First-principles data

Ta on W's site next to a vacancy of Se in 2H-WSe2 (P63/mmc) (2H polytype, at the measured lattice, charge -1, atom: Se with 2 W at 2.50 Å and 1 Ta at 2.54 Å, 2.5 Å from the defect) was studied in DFT-r2SCAN, where its ground-state q_Bader(Se) equals -0.62 e and its change in Se Bader charge relative to the perfect crystal equals -0.08 e.
Within DFT-r2SCAN, the complex formed by substitutional indium on the zinc site and the zinc vacancy in cubic ZnSe (charge -1) is found to have a Se Bader charge (one atom, 1.4 Å from the defect center) of -0.69 e, a Se Bader charge (mean of 2 atoms, 3.0 Å from defect centre) of -0.73 e, a Se Bader charge (mean of 2 atoms, 3.3 Å from defect centre) of -0.80 e, a Zn Bader charge (mean of 2 atoms, 3.4 Å from defect centre) of 0.79 e, a Se Bader charge (one atom, 4.0 Å from the defect center) of -0.74 e and a Zn Bader charge (mean of 2 atoms, 4.4 Å from defect centre) of 0.79 e.
Within DFT-r2SCAN, decohesion at a (111) layer of selenium atoms substituting for silicon in CoSi2 (Fm-3m, #225) (fluorite-type structure, 2.05 Se per nm² or 1 per 4 primitive cells of the plane, neutral cell, cut between atomic planes 1.53 Å apart, with Si outermost on both sides, with Se in the crystal before cleaving) is found to have a net Bader charge of selenium of -0.42 e, a minimum Se-Co distance of 2.29 Å and a sheet-normal dilatation of 0.04 Å.